When ZrTiO4 (I41md) (at 12 GPa) is calculated with revTPSS, the effective mass of electrons is 1.11 m0.
We ran LDA on CaInAlSe4 (I-4) (remark: doubtful: it relaxed to a cell whose proportions differ from the given one's by over 8%) and found that its effective mass of electrons is 0.23 m0.